Simulation summary

Formula, Case, Functional, Weight of Se-centered 4p orbitals in the relaxed anion's excess-electron orbital [%], Weight of Cl-centered 3p orbitals in the relaxed anion's excess-electron orbital [%], RMS orbital radius of the additional electron in the relaxed negative ion [angstrom]
gaseous Se(tBu)Cl, name: (tert-butyl)chloroselenium, ωB97M-V//ωB97X-D3(BJ), 65, 29, 2.0